First-principles data

compound; symmetry; theory; remark; result
K2AuAgO4; Amm2; MACE-MPA-0 (machine-learned potential); -; "shear modulus (VRH average) 13.78 GPa; Young's modulus (Voigt–Reuss–Hill average) 35.57 GPa; isotropic Poisson ratio (VRH) 0.290; polycrystalline longitudinal sound velocity 3.214 km/s; transverse sound velocity vt of the polycrystalline aggregate 1.747 km/s; Debye temperature derived from elastic moduli 211.9 K"
Co4PdPt3; Cm; PET-OMat-S (machine-learned potential); -; "shear modulus (VRH average) 69.89 GPa; Young's modulus (Voigt–Reuss–Hill average) 186.6 GPa; highest Gamma-point phonon wavenumber of the calculated cell 260.2 1/cm; isotropic Poisson ratio (VRH) 0.335; polycrystalline longitudinal sound velocity 4.436 km/s; transverse sound velocity vt of the polycrystalline aggregate 2.209 km/s"
Gd3Pd3CdSn2; Amm2; PET-OMat-S (machine-learned potential); -; "shear modulus (VRH average) 28.08 GPa; Young's modulus (Voigt–Reuss–Hill average) 75.60 GPa; highest Gamma-point phonon wavenumber of the calculated cell 158.0 1/cm; alloy formation enthalpy from the P-62m parent compounds GdPdSn and GdPdCd 5.005 meV per atom; isotropic Poisson ratio (VRH) 0.346; polycrystalline longitudinal sound velocity 3.581 km/s"
Mg4Ag6InHg; P2/m; PET-MAD-S 1.6 (machine-learned potential); -; "shear modulus (VRH average) 21.09 GPa; Young's modulus (Voigt–Reuss–Hill average) 57.19 GPa; isotropic Poisson ratio (VRH) 0.356; polycrystalline longitudinal sound velocity 3.436 km/s; transverse sound velocity vt of the polycrystalline aggregate 1.626 km/s; Debye temperature derived from elastic moduli 206.4 K"
WO3; P4/nmm; PBEsol; -; "shear modulus (VRH average) 100.0 GPa; Young's modulus (Voigt–Reuss–Hill average) 254.7 GPa; elastic tensor component C11 351.4 GPa; elastic tensor component C12 207.5 GPa; elastic tensor component C13 100.2 GPa; elastic tensor component C44 60.82 GPa"
Ca2NF; Fd-3m; PET-MAD-S 1.6 (machine-learned potential); -; "shear modulus (VRH average) 51.85 GPa; Young's modulus (Voigt–Reuss–Hill average) 125.8 GPa; elastic tensor component C11 130.4 GPa; elastic tensor component C12 44.65 GPa; elastic tensor component C44 58.88 GPa; isotropic Poisson ratio (VRH) 0.214"
CsCuF3; I4/mcm; HSE06; -; "shear modulus (VRH average) 16.84 GPa; Young's modulus (Voigt–Reuss–Hill average) 42.20 GPa; elastic tensor component C11 39.96 GPa; elastic tensor component C12 9.09 GPa; elastic tensor component C13 19.01 GPa; elastic tensor component C33 120.8 GPa"
Au8Sn; I4/mmm; PET-OMat-S (machine-learned potential); -; "shear modulus (VRH average) 6.22 GPa; Young's modulus (Voigt–Reuss–Hill average) 18.32 GPa; elastic tensor component C11 133.4 GPa; elastic tensor component C12 107.8 GPa; elastic tensor component C13 110.1 GPa; elastic tensor component C33 124.2 GPa"
La5ScAs2S; Cm; SevenNet-l3i5 (machine-learned potential); doubtful: it relaxed to a cell whose proportions differ from the given one's by over 8%; "shear modulus (VRH average) 17.08 GPa; Young's modulus (Voigt–Reuss–Hill average) 45.42 GPa; highest Gamma-point phonon wavenumber of the calculated cell 278.4 1/cm; alloy formation enthalpy from the C2/m parent compounds Sc6As2S and La6As2S 28.29 meV per atom; isotropic Poisson ratio (VRH) 0.330; polycrystalline longitudinal sound velocity 3.404 km/s"
Co2AlGa3; Pn-3m; PET-OMat-S (machine-learned potential); -; "shear modulus (VRH average) 35.78 GPa; Young's modulus (Voigt–Reuss–Hill average) 97.08 GPa; highest Gamma-point phonon wavenumber of the calculated cell 287.4 1/cm; alloy formation enthalpy from the Fm-3m parent compounds CoAl2 and CoGa2 -6.414 meV per atom; isotropic Poisson ratio (VRH) 0.357; polycrystalline longitudinal sound velocity 4.984 km/s"
Sc3Cu3SeS5; P31m; MACE-MPA-0 (machine-learned potential); -; "shear modulus (VRH average) 33.49 GPa; Young's modulus (Voigt–Reuss–Hill average) 88.13 GPa; highest Gamma-point phonon wavenumber of the calculated cell 348.2 1/cm; alloy formation enthalpy from the P3m1 parent compounds ScCuSe2 and ScCuS2 4.694 meV per atom; isotropic Poisson ratio (VRH) 0.316; polycrystalline longitudinal sound velocity 5.484 km/s"
Pd4Bi4TeSe3; R3; PET-MAD-S 1.6 (machine-learned potential); -; "shear modulus (VRH average) 27.23 GPa; Young's modulus (Voigt–Reuss–Hill average) 73.09 GPa; highest Gamma-point phonon wavenumber of the calculated cell 175.0 1/cm; alloy formation enthalpy from the P213 parent compounds PdBiSe and PdBiTe 7.846 meV per atom; isotropic Poisson ratio (VRH) 0.342; polycrystalline longitudinal sound velocity 3.451 km/s"
HfSnS4; P21/m; SevenNet-0+D3(BJ) (machine-learned potential); -; "shear modulus (VRH average) 21.68 GPa; Young's modulus (Voigt–Reuss–Hill average) 54.87 GPa; isotropic Poisson ratio (VRH) 0.265"
Hf4CoAg; P4/mmm; r2SCAN; doubtful; "shear modulus (VRH average) 61.96 GPa; Young's modulus (Voigt–Reuss–Hill average) 159.4 GPa; elastic tensor component C11 227.0 GPa; elastic tensor component C12 55.23 GPa; elastic tensor component C13 98.83 GPa; elastic tensor component C33 161.4 GPa"
Co4PdNi3; C2/m; EAM (force field); -; "shear modulus (VRH average) 62.09 GPa; Young's modulus (Voigt–Reuss–Hill average) 166.3 GPa; isotropic Poisson ratio (VRH) 0.339; polycrystalline longitudinal sound velocity 5.253 km/s; transverse sound velocity vt of the polycrystalline aggregate 2.590 km/s; Debye temperature derived from elastic moduli 382.2 K"
Nb3Ag2; I4/mmm; PET-MAD-S 1.6 (machine-learned potential); -; "shear modulus (VRH average) 40.44 GPa; Young's modulus (Voigt–Reuss–Hill average) 110.6 GPa; elastic tensor component C11 172.4 GPa; elastic tensor component C12 138.4 GPa; elastic tensor component C13 106.8 GPa; elastic tensor component C33 206.1 GPa"